First-principles data

crystal; space group; theory; result
WMoO6; Amm2; DFT-r2SCAN; "elastic constant (C44) 42.1 GPa; elastic constant (C55) 65.1 GPa; elastic constant (C66) 64.2 GPa"
Cs2PdTeS; Imm2; r2SCAN+rVV10; distance to the next valence band 0.15 eV
Ga₆Fe₆Lu; No. 71; DFT-r2SCAN; net magnetic moment 1.00 μB per atom
lutetium; No. 194; DFT-r2SCAN; mean Bader basin volume (Lu) 29.0 Å³